DFT results

r²SCAN predicts that Ruddlesden-Popper SrLa2Al2O7 (I4/mmm) (partner: Ni(111)) has a work of adhesion at the interface with Ni(111) calculated with the r2SCAN functional of 0.98 J m-2, a r2SCAN wetting ratio with Ni(111) of 0.23 and an interfacial energy with Ni(111) (r2SCAN) of 2.13 J m-2.